First-principles data

When As_Se in Hg4SSe2Te in No. 25 (substitution level 1/8) is calculated with r2SCAN, the substitution energy E_sub is 1.12 eV. We ran PBEsol on v_Y^0 in NiMnY2O6 in No. 12 (40 atoms per supercell) and found that its total spin magnetic moment of the cell is 17 μ_B and its maximum local spin moment is 2.625 μ_B. We ran TM on Ba_Ra in SnHfSrRaO6 in No. 216 (substitution level 1/4) (remark: doubtful: it includes the strain energy of another functional's geometry) and found that its substitution energy E_sub is -0.47 eV. When the (100) surface of Co3Si in No. 139 (7.1 Å thin film) is calculated with optB86b-vdW (remark: doubtful: it includes the strain energy of another functional's geometry), the surface energy is 2.82 J m⁻². We ran HSE06 on P_Te (next to 2 Pt and 1 Sn) in PtSnS2Te2 in No. 44 (substitution level 1/8) and found that its D(E) averaged from about 0.4 eV below to about 0.4 eV above E_F is 0.112 states/eV per atom. We ran AM05 on FeCa3O4 in No. 221 (remark: doubtful: it includes the strain energy of another functional's geometry) and found that its ΔH_mix relative to CaO (Fm-3m) and FeO (Fm-3m) is 96.51 meV per atom. We ran PBEsol on a neutral In vacancy (14-fold site) in SrMg4In8 in C2/m (26-atom cell) and found that its D(E) averaged from about 0.4 eV below to about 0.4 eV above E_F is 0.427 states/eV per atom. We ran PET-OMat-S (machine-learned potential) on AuCu2La in No. 63 and found that its incompressibility is 77 GPa. When AuV in No. 11 is calculated with HSE06, the D(E) averaged from about 0.2 eV below to about 0.2 eV above E_F is 0.568 states/eV per atom and the mean Fermi velocity ⟨v_F⟩ is 4.896 10⁵ m/s. When v_Al^0 (site 1 of 3) in Al4ZnAg3Ba2 in No. 115 (30-atom host supercell, chemical potentials taken from the elemental phases) is calculated with r2SCAN+SOC (remark: doubtful: it includes the strain energy of another functional's geometry), the energy of formation is 0.89 eV. We ran LDA on Co6BSi2 in No. 189 (remark: doubtful) and found that its MAE (positive for easy axis) is -0.012 meV per atom, its magneto-crystalline anisotropy energy (MAE) per volume (positive values favour an easy axis) is -0.207 MJ/m³ and its orbital moment m_orb of the most strongly magnetic element is 0.027 μ_B. When the (0001) surface of Ag2Au2Mg3 in No. 166 (6.7 Å thin film) is calculated with r2SCAN, the average nearest-neighbour interatomic distance is 2.658 angstrom, the separation of the film's two opposite outermost atomic planes is 5.280 angstrom and the minimum distance between any two atoms is 2.640 angstrom.